Calculated properties

crystal, space group, system, method, atomic volume [Å^3/atom]
YScZnAg, F-43m, -, optB88-vdW, 21
Na2Be2SbAs, P-6m2, 1 + 1 superlattice, DFT-PBEsol, 21